First-principles data

Within DFT-HSE06, Pb₂SnS₃ [Pmmn] (biaxial ε∥ = -0.5%, (001) plane) is found to have a lattice parameter along the a axis of 4.161 angstrom, a unit-cell edge length b of 12.47 angstrom, a unit cell dimension c of 6.120 angstrom, a density ρ of 6.580 g/cc, a nearest-neighbor distance averaged over all atoms of 2.725 angstrom and a shortest center-to-vertex distance in the Pb coordination polyhedron of 2.793 angstrom. Within r2SCAN+D3(BJ), P₈Se₁₁S [P1] is found to have a formation energy per atom of -0.1 eV per atom. MoReTe₄ [P2₁/m] was studied in SCAN, where its computed VBM–CBM gap equals 0.0 eV. Within DFT-r2SCAN, Ti₂InAl [P4/mmm] (biaxial ε∥ = +0.8%, (100) plane) is found to have a unit cell dimension c of 8.410 angstrom, a density ρ of 5.574 g/cc, a nearest-neighbor distance averaged over all atoms of 2.834 angstrom, a shortest center-to-vertex distance in the In coordination polyhedron of 2.883 angstrom, a distance from In to its farthest first-shell neighbor of 3.062 angstrom and an out-of-plane strain ε⊥ for the (100) orientation of -0.434 %. Within DFT-PBEsol, ZrNbCu₂Sn₄ [Cm] (4 GPa) is found to have a computed VBM–CBM gap of 0.0 eV. CoAu₂In₂ [P3m1] was studied in DFT-HSE06 (remark: doubtful), where its volume per atom equals 20 Å^3/atom. Within DFT-PBEsol, La₂Fe₂O₃S₂ [I4/mmm] (ε_[110] = -1.2%, uniaxial) is found to have a net magnetic moment μ of 0.8 Bohr magnetons per atom. Within DFT-PBEsol, CuScSeTe [R3m] (remark: doubtful: the gap is so narrow that the bands may be crossed or inverted) is found to have a computed direct gap Eg,dir of 0.943 eV. Within DFT-r2SCAN, Cr₂VWN₄ [P3m1] (remark: doubtful: the average over energy may be far from the value at the Fermi level itself, and can even change the other way) is found to have a DOS within ~0.2 eV of EF of 0.451 states/eV per atom. Within HSE12s, SiGeS₄ [I4̄] (biaxial ε∥ = -2%, (100) plane) is found to have a computed direct gap Eg,dir of 3.970 eV. Within vdW-DF3-opt1, Na2PdS2 [Cmc21] is found to have a me* of 0.65 m_e. Within DFT-HSE06, Sc2InS [R-3m] is found to have a volume per atom of 21 Å^3/atom.